r2SCAN run on Zr2Pt2In (P4/mbm) finished: mean interband ε2 from 800 to 2500 nm = 36
r2SCAN run on Sc2VIr5B2 (P4/mbm) finished: mean interband ε2 from 800 to 2500 nm = 20
r2SCAN run on Hf₂ScSi₂ (P4/mbm) finished: mean interband ε2 from 800 to 2500 nm = 31
r2SCAN run on InAu₃Pd₄ (I4/mmm) finished: mean interband ε2 from 800 to 2500 nm = 48
r2SCAN run on Hf₆O (R3̄) finished: mean interband ε2 from 800 to 2500 nm = 37
r2SCAN run on InRh₃Y₂ (P3̄m1) finished: mean interband ε2 from 800 to 2500 nm = 44
r2SCAN run on Zn₂Rh₄HfGe (P4/mmm) finished: mean interband ε2 from 800 to 2500 nm = 29
r2SCAN run on Sc3GeN (Cmcm) finished: mean interband ε2 from 800 to 2500 nm = 14
r2SCAN run on RhHfY (Imma) finished: mean interband ε2 from 800 to 2500 nm = 33
r2SCAN run on ScPtP (P-62m) finished: mean interband ε2 from 800 to 2500 nm = 23
r2SCAN run on Ga₅Ru₆Ti (Cmmm) finished: mean interband ε2 from 800 to 2500 nm = 22
r2SCAN run on Bi₂AgZr₆ (P6̄2m) finished: mean interband ε2 from 800 to 2500 nm = 31